Within ωB97X-D3(BJ), gaseous GaMe3(SMe2)⁺ (doublet, cation of: (dimethyl sulfide)trimethylgallium) is found to have a largest C–Ga–S bond angle of 107 degrees.